DFT results

[PBE0-D3(BJ)] gas-phase reaction TaMeF4 → TaMeF3 + F: Ta-F distance to the leaving ligand in the reactant = 1.876 Å, total Wiberg-Mayer bond order to the leaving ligand = 0.80, relaxed force constant of the bond that breaks = 440 N/m, Bader charge on the leaving ligand in the reactant = -0.68 e, electronic dissociation energy to unrelaxed fragments = 666 kJ/mol
[PBE0-D3(BJ)] gas-phase reaction TaF4(NH2) → TaF3(NH2) + F: Ta-F distance to the leaving ligand in the reactant = 1.877 Å, total Wiberg-Mayer bond order to the leaving ligand = 0.80, relaxed force constant of the bond that breaks = 434 N/m, Bader charge on the leaving ligand in the reactant = -0.68 e, electronic dissociation energy to unrelaxed fragments = 665 kJ/mol
[PBE0-D3(BJ)] gas-phase reaction TaF4(NEtMe) → TaF3(NEtMe) + F: Ta-F distance to the leaving ligand in the reactant = 1.888 Å, total Wiberg-Mayer bond order to the leaving ligand = 0.77, relaxed force constant of the bond that breaks = 398 N/m, Bader charge on the leaving ligand in the reactant = -0.69 e, electronic dissociation energy to unrelaxed fragments = 667 kJ/mol